Au substituting for Pd (site 2 of 2) in CaPd6In6 (space group Immm) (8.33% Au) was studied in r2SCAN, where its lattice constant a equals 5.645 Å, its lattice constant b equals 9.089 Å, its lattice constant c equals 9.774 Å, its mean distance from the doped site to its 10 nearest neighbours equals 2.872 Å and its change in volume per atom equals 0.894 %.